1. CaSeO3 (calcium selenite) (No. 14): r²SCAN+rVV10 electron affinity of the monolayer 1.21 eV, monolayer thickness t (top to bottom atomic plane) 3.93 Å, monolayer strain on release from the crystal 0.0 %, bulk interlayer spacing 6.17 Å, shortest interatomic distance between layers 2.99 Å
2. CdSb2F8 (No. 12): r²SCAN+rVV10 electron affinity of the monolayer 2.04 eV, monolayer thickness t (top to bottom atomic plane) 3.36 Å, bulk interlayer spacing 4.91 Å, shortest interatomic distance between layers 2.81 Å
3. YICl (No. 12): r²SCAN+rVV10 electron affinity of the monolayer 3.49 eV, monolayer thickness t (top to bottom atomic plane) 4.54 Å, monolayer strain on release from the crystal 0.0 %, bulk interlayer spacing 7.08 Å, shortest interatomic distance between layers 3.97 Å
4. NiPd2Te6 (No. 162): r²SCAN+rVV10 electron affinity of the monolayer 4.53 eV, monolayer thickness t (top to bottom atomic plane) 2.75 Å, monolayer strain on release from the crystal -2.3 %, bulk interlayer spacing 5.19 Å, shortest interatomic distance between layers 3.35 Å
5. ScTeBr (No. 59): r²SCAN+rVV10 electron affinity of the monolayer 4.49 eV, monolayer thickness t (top to bottom atomic plane) 5.83 Å, monolayer strain on release from the crystal 0.0 %, bulk interlayer spacing 7.92 Å, shortest interatomic distance between layers 3.99 Å
6. CrAsS4 (No. 12): r²SCAN+rVV10 electron affinity of the monolayer 5.90 eV, monolayer thickness t (top to bottom atomic plane) 2.74 Å, bulk interlayer spacing 5.76 Å, shortest interatomic distance between layers 3.59 Å
7. SrSb2F12 (C2): r²SCAN+rVV10 electron affinity of the monolayer 5.19 eV, monolayer thickness t (top to bottom atomic plane) 7.20 Å, bulk interlayer spacing 9.53 Å, shortest interatomic distance between layers 2.79 Å
8. NbSe2 (niobium diselenide) (No. 187), layer: kind 1 of 3: r²SCAN+rVV10 electron affinity of the monolayer 5.52 eV, net magnetic moment of the monolayer 1 μB per formula unit, monolayer thickness t (top to bottom atomic plane) 3.35 Å, monolayer strain on release from the crystal -0.2 %, bulk interlayer spacing 6.36 Å, shortest interatomic distance between layers 3.60 Å
9. C28H22Cd3O20P4 (No. 2): r²SCAN+rVV10 electron affinity of the monolayer 2.52 eV, monolayer thickness t (top to bottom atomic plane) 18.86 Å, bulk interlayer spacing 18.37 Å, shortest interatomic distance between layers 1.55 Å
10. CuTeSeCl (P21/c): r²SCAN+rVV10 electron affinity of the monolayer 4.26 eV, monolayer thickness t (top to bottom atomic plane) 2.83 Å, bulk interlayer spacing 5.20 Å, shortest interatomic distance between layers 3.22 Å
11. Hg2MoO4 (mercurous molybdate) (No. 14): r²SCAN+rVV10 electron affinity of the monolayer 4.17 eV, monolayer thickness t (top to bottom atomic plane) 2.95 Å, bulk interlayer spacing 3.34 Å, shortest interatomic distance between layers 2.62 Å
12. Ca2PbBr6 (No. 12): r²SCAN+rVV10 electron affinity of the monolayer 3.23 eV, monolayer thickness t (top to bottom atomic plane) 3.30 Å, monolayer strain on release from the crystal -0.5 %, bulk interlayer spacing 6.23 Å, shortest interatomic distance between layers 3.75 Å
13. ThTeSeI2 (No. 12): r²SCAN+rVV10 electron affinity of the monolayer 4.14 eV, monolayer thickness t (top to bottom atomic plane) 4.36 Å, bulk interlayer spacing 7.03 Å, shortest interatomic distance between layers 3.66 Å
14. AlGeSe3 (No. 162): r²SCAN+rVV10 electron affinity of the monolayer 3.92 eV, monolayer thickness t (top to bottom atomic plane) 3.26 Å, monolayer strain on release from the crystal 0.0 %, bulk interlayer spacing 6.69 Å, shortest interatomic distance between layers 3.84 Å
15. In2Se3 (indium(III) selenide) (No. 164): r²SCAN+rVV10 electron affinity of the monolayer 5.76 eV, monolayer thickness t (top to bottom atomic plane) 6.39 Å, monolayer strain on release from the crystal -0.2 %, bulk interlayer spacing 9.55 Å, shortest interatomic distance between layers 3.91 Å
16. PbAc2Br8 (C2/m): r²SCAN+rVV10 electron affinity of the monolayer 3.38 eV, monolayer thickness t (top to bottom atomic plane) 4.37 Å, bulk interlayer spacing 6.25 Å, shortest interatomic distance between layers 3.78 Å